- Co<sub>3</sub>Cu<sub>4</sub> [I4mm]: MEAM (force field) lowest optical phonon at the zone centre (negative if imaginary) 75.39 cm⁻¹
- Cs2CeI6(111) surface [Fm-3m], 20.3 Å film: SevenNet-0 (machine-learned potential) surface energy 0.0 J/m2
- TaW<sub>2</sub>Mo (110) surface [P4mm], t<sub>film</sub> = 4.5 Å: PBEsol work function 4.6 eV
- Ge<sub>2</sub>Si<sub>5</sub>C [Cm]: r²SCAN volume 19 Å³/atom
- W<sub>2</sub>Mo<sub>2</sub>Ir<sub>3</sub>Pt [Pmm2], neutral Pt on the Mo site (PtMo), 32-site supercell: r²SCAN mean outward shift of the defect site's first shell of neighbours 0.007 Å, largest shift of a host atom 0.040 Å
- Sc<sub>2</sub>Au<sub>3</sub>Ag (110) surface [P4mm], t<sub>film</sub> = 9.9 Å: HSE06 density of states within about 0.2 eV of the Fermi level 0.438 states/eV per atom
- Ta<sub>2</sub>NbSi<sub>3</sub>C<sub>6</sub> [P3m1], neutral Si on the C site (SiC) (site 1 of 6), 36-site supercell: PBEsol density of states within about 0.4 eV of the Fermi level 0.234 states/eV per atom
- Hf<sub>2</sub>Pt<sub>2</sub>S<sub>3</sub>Se<sub>5</sub> [Cm]: optB88-vdW hole mass (harmonic mean over directions) 0.378 m_e
- Ni<sub>5</sub>GeS<sub>2</sub> [I4/mmm], 2D sheet, layer count 2: LDA (VWN) density of states within about 0.2 eV of the Fermi level 0.614 states/eV per atom
- Mg6Ga5N [R-3c], Al substituting for Ga (10-fold site), 1 in 10: r2SCAN+SOC density of states within about 0.4 eV of the Fermi level 0.257 states/eV per atom
- monoclinic strontium orthosilicate, Ir atom occupying a Si lattice site (IrSi), site fraction 1/4: HSE06 (remark: doubtful: the result may have an error that comes from the set-up or the analysis) largest spin moment on one atom 1.381 μB
- Ba<sub>3</sub>Zn<sub>2</sub>NiO<sub>6</sub> [C2]: PET-OMat-S+D3(BJ) (machine-learned potential) bulk modulus 87 GPa
- Cd4ZnSe5 [R3m]: HSE06 formation energy -0.8 eV/atom
- niobium oxide dibromide, Sb atom occupying a Nb lattice site (SbNb) in a sheet, site fraction 1/8: HISS+SOC calculated widest gap near the Fermi level 1.549 eV, calculated gap between filled and empty levels 1.549 eV
- Mg5Bi, (10-10) film, about 8 Å thick ({11-20} on the underlying hexagonal axes), with In for the outermost Mg: r²SCAN (remark: doubtful) density of states within about 0.2 eV of the Fermi level 0.351 states/eV per atom
- MgCdZn<sub>2</sub>S<sub>4</sub> [I-42m]: HSE06 volume 22 Å³/atom